Simulation summary

SnF4(001), reaction Sn(NMe2)2* + F* + Ga(NMe2)3(g) → Sn(NMe2)3* + GaF(NMe2)2(g) at a top Sn atom (originally bonded to 6 F), 1.65 nm² cell / rev-vdW-DF2//r2SCAN+rVV10 (remark: not checked against measurements; a state may be metastable) / reaction energy of the ligand's uptake -0.26 eV
α-AlF3(01-12) at its sixfold site, reaction AlCl* + F* + HCl(g) → AlCl2* + HF(g) at a top Al atom (originally bonded to 6 F), 1.92 nm² cell / RPBE//r2SCAN+rVV10 (remark: not checked against measurements; a state may be metastable) / reaction energy of the ligand's uptake 1.16 eV
β-phase ZrF<sub>4</sub>(100), reaction Zr* + N2H4(g) → Zr(N2H4)* at a top Zr atom (originally bonded to 6 F), 1.54 nm² cell / r2SCAN+rVV10 (remark: not checked against measurements; a state may be metastable) / reaction energy of the ligand's uptake -1.98 eV
FeF<sub>3</sub>(01-12), fivefold site, reaction Fe* + F* + Al(CH3)3(g) → Fe(CH3)* + AlF(CH3)2(g) at a top Fe atom (originally bonded to 5 F), 1.33 nm² cell / HSE06-D3(BJ)//r2SCAN+rVV10 (remark: not checked against measurements; its electronic state is in doubt) / reaction energy of the ligand's uptake -0.49 eV
HfF<sub>4</sub> (100), reaction Hf(NH2)* + F* + NH3(g) → Hf(NH2)2* + HF(g) at a top Hf atom (originally bonded to 6 F), 1.52 nm² cell / HSE06-D3(BJ)//r2SCAN+rVV10 (remark: not checked against measurements) / reaction energy of the ligand's uptake 0.80 eV
AgCl (100), reaction Ag* + Cl* + CH3OH(g) → Ag(OCH3)* + HCl(g) at a top Ag atom (originally bonded to 4 Cl), 1.81 nm² cell / HSE06-D3(BJ)//r2SCAN+rVV10 (remark: not checked against measurements; the whole slab distorted, so it may not be the real surface) / reaction energy of the ligand's uptake 1.60 eV
GaN(0001) with Cl at three quarters of a monolayer relative to the top Ga layer, reaction Ga(CH3)* + Cl* + CH4(g) → Ga(CH3)2* + HCl(g) at a top Ga atom (originally bonded to 3 N and 2 Cl), 1.05 nm² cell / r2SCAN+rVV10 (remark: not checked against measurements; a state may be metastable; the polar slab has an unscreened field) / reaction energy of the ligand's uptake 4.22 eV
GaF<sub>3</sub> (01-12) with one GaF<sub>3</sub> unit added, reaction Ga(NMe2)2* + F* + Ga(NMe2)3(g) → Ga(NMe2)3* + GaF(NMe2)2(g) at the added Ga atom (originally bonded to 6 F), 2.01 nm² cell / rev-vdW-DF2//r2SCAN+rVV10 (remark: not checked against measurements; a state may be metastable) / reaction energy of the ligand's uptake 0.15 eV